| Crystal | Theory | Remark | Energy of the Cl interstitial or interstitialcy above the most stable state of Cl there [eV] |
|---|---|---|---|
| Cl diffusion along the Σ3 (112)[1-10] symmetric tilt grain boundary in bcc W | RPBE | the same calculation in r2SCAN missed its lab check; metastable, as the host can rebuild around the defect | 2.01 |